Computed values

With r2SCAN, we obtain for Ca3Cu3AsPSb (space group No. 190) an energy of mixing from Ca3Cu3As2Sb and Ca3Cu3P2Sb in the P-62m structure of 1.064 meV/atom.